Calculated properties

tetragonal (P42/nmc) Hf0.5Zr0.5O2 with Gd on 6.25% of the cation sites and F on 3.12% of the anion sites, stress-free, one quasi-random Hf15Zr15Gd2O62F2 cell; LDA (remark: not checked against measurements; 4f levels left out); calculated band gap (counting any defect levels): 4.2 eV
ZrBr4 adsorbed on Si-terminated ZrSi2(021) (axes c < a < b); r2SCAN+rVV10//rev-vdW-DF2 (remark: the same calculation in rev-vdW-DF2 missed its lab check); adsorption energy (negative if bound): -1.73 eV; formation energy (against Zr(s), HBr(g) and H2(g)): -7.65 eV
GaAs (F-43m) at a substitutional Mg doping level of 3.4×10²⁰ cm⁻³ (Ga-site dopant fraction x = 1.56%), periodic charge-neutral doping, pristine r2SCAN lattice constants, SOC not included; r2SCAN (remark: the same calculation in HSE06 missed its lab check); rise of the absorption edge (undoped host with as many holes in rigid bands): 0.284 eV; optical effective mass (undoped host with as many holes in rigid bands): 0.396 m_e; unscreened plasma energy (undoped host with as many holes in rigid bands): 1.09 eV
SiMe3(OMe) adsorbed on bare RuAl(110), coverage 1.00 per nm², reacted: split into SiC3H9O (on Al and Ru) and CH3 (on Al and Ru), 1 C-O bond opened; rev-vdW-DF2 (remark: the same calculation in r2SCAN+rVV10 missed its lab check; other products may be lower); reactive adsorption energy from the gas (negative if exothermic): -2.19 eV
monoclinic gallia, potassium atom occupying a gallium lattice site, 4i lattice site, nearest-neighbour shell of 6 O atoms, mean separation 2.00 Å; HSE06 (remark: a further charge may be stable); highest stable charge: 0.00 e
ZB gallium(III) arsenide, magnesium interstitial, lowest-energy structure on the migration pathway; r2SCAN (remark: a rival form or path lies close; this method missed its lab check); isotropic principal value of the elastic dipole (positive if it expands the crystal) (charge +2, Fermi level at the valence band top): 9.8 eV
Si–C bond cleavage in the SiC or SiCO cluster model Si(OH)₃-CH₂SiH₃ by OH⁻ in aqueous solution, plus 4 explicit H2O, etchant conc. 1 M, proceeding associatively; LC-ωPBE-D3(BJ)/SMD//B3LYP-D4 (remark: this method missed its lab check; the change with temperature is unreliable; B3LYP-D4 and ωB97M-V disagree, so the saddle may be misplaced); log10 of the Eyring rate per bond in s⁻¹ (80 °C, 1 mol/L of etchant): -4.9
SiCl(CH₃)₃ adsorbed on the Cu (111) facet; detailed balance with unit sticking on optB88-vdW//rev-vdW-DF2 (remark: the same calculation in rev-vdW-DF2 missed its lab check on binding energies); log10 of the desorption rate constant in s⁻¹ (200 °C): 10.2; log10 of the desorption rate constant in s⁻¹ (300 °C): 11.1; log10 of the desorption rate constant in s⁻¹ (400 °C): 11.7
an extra Mo atom in hydrogenated amorphous silicon carbonitride (SiCN:H) with 39% H, charge 0, mean over cells; HSE06 on r2SCAN geometries (remark: not checked against measurements; the glass is a bond-switching model; an electronic state is unsure; a saddle is unconfirmed; a lower path may be missing; charge or spin leaves the guest in some cells); barrier to migrate 10 Å from its lowest site: 4.97 eV
Si(111) whose top-layer Si atoms each carry one F, etch step (*Si)3Si• + HCl(g) → (*Si)3SiCl + H(g) (the dangling bond taking Cl from HCl), surface area of 1.15 nm² per cell; HSE06-D3(BJ)//r2SCAN+rVV10 with a ωB97M-V cluster correction (remark: not checked against measurements); adsorption energy before reaction (negative if bound): -0.25 eV; reaction energy (from the separated reactants to the separated products): 0.31 eV; reaction energy (from the separated reactants to the adsorbed products, before desorption): 0.34 eV; desorption energy of the gaseous product: -0.03 eV
amorphous-phase InGaZnO₄, O atom (neighbours Ga at 1.78 Å (which has 3 O), Ga at 1.89 Å (6 O), Zn at 1.95 Å (4 O); 3.06 Å from the defect) at an O vacancy (charge +1; the missing O was bonded to 2 Ga and 1 Zn; nearest metals Ga at 1.7 Å, Ga at 1.8 Å, Zn at 2.0 Å, In at 3.7 Å and Zn at 3.8 Å); HSE06 on r2SCAN geometries (remark: a learned potential made the glass; this form is never the stable one in HSE06); net s spin on the atom (in its PAW sphere): 0.004 electrons; net p spin on the atom (in its PAW sphere): 0.046 electrons
gaseous Sn(O2CH)2, name: bis(formato)tin; B2GP-PLYP-D3(BJ)//ωB97X-D3(BJ) (remark: not checked against measurements); vertical ionization energy: 9.76 eV; adiabatic ionization energy: 9.35 eV; adiabatic electron affinity (the anion is rearranged): 1.01 eV; anion vertical detachment energy (the anion is rearranged): 1.91 eV
SiH₂Cl₂* dissociation to SiHCl₂* and H* on N(CH₃)₂-precovered (3.7 nm⁻²), Si-terminated C54-TiSi₂(111), in-plane cell area 1.36 nm²; harmonic transition-state theory on RPBE//rev-vdW-DF2 (remark: an adsorbed state may be short-lived; it may split as it lands; the layer rearranges into a higher form than its reference, and a lower one may exist; the reactant is unbound in this method, so this means little); log10 of the forward rate constant in s⁻¹ (200 °C): -3.0; log10 of the forward rate constant in s⁻¹ (300 °C): -0.5; log10 of the forward rate constant in s⁻¹ (400 °C): 1.3
RuCp2 adsorbed on dried amorphous SiO2, with strained, exposed Si and 1.4 free OH per nm², molecularly adsorbed at 0.69 per nm²; ωB97M-V//r2SCAN+rVV10 (remark: the same calculation in r2SCAN+rVV10 missed its lab check; one small patch, and a learned potential made the glass; the surface is metastable, as it has a lower form); adsorption energy (negative if bound): -0.87 eV
zinc-blende indium(III) phosphide, nitrogen–vacancy defect pair (N_P–V_P), charge +3, Cs symmetry, local vibrational mode: the highest of 3, mainly a stretch of In-N; r2SCAN; isotope shift of the harmonic wavenumber (¹⁵N in place of ¹⁴N at the defect's N): -16.0 cm-1
the reaction SiClCH3* → CH3* + SiCl* on Mo(110); harmonic transition-state theory on optB88-vdW//rev-vdW-DF2 (remark: the same calculation in rev-vdW-DF2 missed its lab check on barriers); log10 of the forward rate constant in s⁻¹ (200 °C): 8.6; log10 of the forward rate constant in s⁻¹ (300 °C): 9.3; log10 of the forward rate constant in s⁻¹ (400 °C): 9.8; log10 of the backward rate constant in s⁻¹ (300 °C, per site at unit coverages): 2.5
clean (110) surface of tungsten, tricarbonyl(trimethylenemethane)ruthenium adsorbed, A = 1.13 nm² per cell; rev-vdW-DF2//r2SCAN+rVV10 (remark: this method missed its lab check on desorption; the adsorbed molecule has a nearly broken bond); molecular adsorption energy (negative if bound): -5.33 eV
pristine ruthenium (0001) substrate, Si atom (bonded to H and 3 Cl) of intact adsorbed SiHCl3, surface concentration Γ = 0.99 nm⁻²; r2SCAN ΔSCF on r2SCAN+rVV10 geometries (remark: its lab check passed, but had no case like this; at best metastable, as a reacted form is lower); core-level Si 2p3/2 binding energy (from the Fermi level, calibrated to one measured line): 103.07 eV
amorphous HfO₂ with 6.7 F per nm², with adsorbed HBr, molecularly adsorbed at 0.84 per nm²; HSE06-D3//r2SCAN+rVV10 (remark: not checked against measurements; one small patch, and a learned potential made the glass; the surface is metastable, as it has a lower form; at best metastable, as a reacted form is lower in r2SCAN+rVV10; a bond of the surface opens); adsorption energy (negative if bound): -0.67 eV
Zr5GeSb3 (P63/mcm), r2SCAN structure; r2SCAN; ballistic conductance per area (across the (0001) plane): 0.367 ×10¹⁵ S/m²; ballistic conductance per area (across the (10-10) plane): 0.258 ×10¹⁵ S/m²; ballistic conductance per area (across the (11-20) plane): 0.260 ×10¹⁵ S/m²; ballistic conductance per area (across the (10-11) plane): 0.331 ×10¹⁵ S/m²
gas-phase reaction In(OEt) → In(OH) + C2H4; transition-state theory on r2SCAN-D4//PBE0-D3(BJ) (remark: not checked against measurements); log10 of the high-pressure rate constant in s⁻¹ (200 °C): -14.0; log10 of the high-pressure rate constant in s⁻¹ (300 °C): -9.1; log10 of the high-pressure rate constant in s⁻¹ (400 °C): -5.7
the gas-phase dissociative ionization e⁻ + SiH2FCl → SiH2F + Cl⁺ + 2 e⁻; B2GP-PLYP-D3(BJ)//ωB97X-D3(BJ) (remark: not checked against measurements); thermochemical threshold energy at 0 K: 17.71 eV
gaseous MeCN, name: acetonitrile; ωB97X-D3(BJ); zero-point energy: 1.245 eV; lowest harmonic wavenumber: 389 cm-1; highest harmonic wavenumber: 3170 cm-1
perovskite CaTiO₃ with 1 Mg substituting for Ti and 1 O vacancy per 8 formula units, lowest-energy config. found, stress = 0, SG P1, pseudocubic a ≤ b ≤ c; PBEsol on r2SCAN+rVV10 geometries (remark: not checked against measurements); mean Born effective charge of Ca along a: 2.37 e; mean Born effective charge of Ca along b: 2.54 e; mean Born effective charge of Ca along c: 2.39 e; mean Born effective charge of Ti along a: 6.40 e; mean Born effective charge of Ti along b: 6.15 e; mean Born effective charge of Ti along c: 6.34 e
AlN(0001) with 0.75 ML NH₂ + 0.25 ML NH₃ on the surface Al atoms, reaction Ru(C6H6)(chd) → Ru(C6H6)* + chd (Ru(C6H6)(chd) = (benzene)(1,3-cyclohexadiene)ruthenium), in-plane cell area 1.00 nm², pressure of the gas 10 Pa; transition-state theory on optB88-vdW//r2SCAN+rVV10 (remark: r2SCAN+rVV10 missed its lab check on sticking probabilities; a lower path may exist; a spin crossing wasn't calculated; the path was followed in a higher electronic state; the polar slab has an unscreened field); log10 of the net rate per site in s⁻¹, ignoring competing reactions (150 °C): -21.8; log10 of the net rate per site in s⁻¹, ignoring competing reactions (250 °C): -17.4; log10 of the net rate per site in s⁻¹, ignoring competing reactions (350 °C): -14.4; log10 of the net rate per site in s⁻¹, ignoring competing reactions (450 °C): -12.2
pristine (100) surface of TiN, reaction Ru(dmbd)(CO)3 → Ru(CO)3* + dmbd* (Ru(dmbd)(CO)3 = tricarbonyl(2,3-dimethylbutadiene)ruthenium) at a full inhibitor layer of ethanol (bound by EtOH → C2H5O* + ½ H2; 6.7 per nm²), in-plane cell area 1.78 nm², pressure of the gas 10 Pa; transition-state theory on optB88-vdW//r2SCAN+rVV10 (remark: not checked against measurements; from a constrained structure, not a true saddle; the final products' energy is unknown; with estimated vibrations); log10 of the net rate per site in s⁻¹, ignoring competing reactions (150 °C): -52.2; log10 of the net rate per site in s⁻¹, ignoring competing reactions (250 °C): -42.9; log10 of the net rate per site in s⁻¹, ignoring competing reactions (350 °C): -36.6
GaSb (F-43m), cleavage on the (110) plane, cut between atomic planes 2.17 Å apart, with Ga and Sb outermost on both sides; r2SCAN+rVV10 on r2SCAN geometries (remark: not checked against measurements); relaxed work of separation (both faces together, in the 1×1 cell): 1.364 J/m²; rigid work of separation (both faces together, unrelaxed): 2.21 J/m²; peak traction (in rigid separation, estimated at r2SCAN's peak opening): 13.0 GPa
F/NH-terminated amorphous Si₃N₄ (4.3 F nm⁻², 4.3 NH nm⁻²), butanethiol adsorbed, in-plane cell area 1.16 nm², pressure of the gas 10 Pa; transition-state theory on HSE06-D3(BJ)//r2SCAN+rVV10 (remark: not checked against measurements; one patch of a glass that a learned potential made; the slab has a lower form); log10 of the equilibrium fractional coverage by the intact molecule, ignoring reactions (250 °C): -5.8
amorphous In-Ga-Zn oxide (In:Ga:Zn = 3:1:1), In atom (bonded to 5 O and 1 H; to 6 O without the defect; 1.85 Å from the defect) at an O vacancy holding one H (charge -1; as H on metal; the missing O was bonded to 2 In and 2 Zn; nearest metals Ga at 1.6 Å, In at 1.6 Å, Zn at 2.1 Å, Ga at 3.2 Å and Zn at 3.4 Å); r2SCAN (remark: such values missed their lab check, which had only other elements; a learned potential made the glass; it may ionize in a larger cell; metals trap two of the electrons, and in HSE06 such forms are almost never as stable as charge +1); quadrupole coupling C_Q of ¹¹⁵In: -135 MHz; field-gradient asymmetry η: 0.73
Sn₄Rh (No. 142), cell and coordinates from the r²SCAN meta-GGA; HSE06; product ρλ of resistivity and mean free path (constant mean free path, along a): 20.8 ×10⁻¹⁶ Ω m²; product ρλ of resistivity and mean free path (constant mean free path, along c): 28.0 ×10⁻¹⁶ Ω m²; product ρλ of resistivity and mean free path (constant mean free path, from the conductivity's mean over directions): 22.7 ×10⁻¹⁶ Ω m²
H_i defect in amorphous In-Ga-Zn oxide, cation ratio In:Ga:Zn = 3:1:2, structure 7, 168 atoms per cell; HSE06 (relaxed in HSE06) + transition-state theory with r2SCAN prefactors (remark: a learned potential made the glass; the activation energy is too high, to judge by measurements); log10 of the defect's diffusivity in cm²/s (charge +1, at 100 °C): -19.2; log10 of the defect's diffusivity in cm²/s (charge +1, at 200 °C): -15.2; log10 of the defect's diffusivity in cm²/s (charge +1, at 300 °C): -12.7; log10 of the defect's diffusivity in cm²/s (charge +1, at 400 °C): -10.9
gas-phase reaction AlH3(PMe3) → AlH3 + PMe3; a collision-limit estimate on CCSD(T)//PBE0-D3(BJ) (remark: not checked against measurements); log10 of an upper bound on the high-pressure rate constant in s⁻¹ (200 °C): 5.4; log10 of an upper bound on the high-pressure rate constant in s⁻¹ (300 °C): 7.4; log10 of an upper bound on the high-pressure rate constant in s⁻¹ (400 °C): 8.8